Calculated properties

1. Y₂TeO₆ (P2₁2₁2₁): DFT (r2SCAN) NN Te–O separation 1.90 Å, NN Y–O separation 2.23 Å
2. CuGa5S8 (P-42m): DFT (r2SCAN) NN Ga–S separation 2.25 Å, NN Cu–S separation 2.29 Å
3. CuIrF6 (P-1): DFT (r2SCAN) NN Cu–F separation 1.91 Å, NN Ir–F separation 1.92 Å
4. YBi₂O₄Br (P4/mmm): DFT (r2SCAN) NN Bi–O separation 2.23 Å, NN Y–O separation 2.38 Å, NN Bi–Br separation 3.48 Å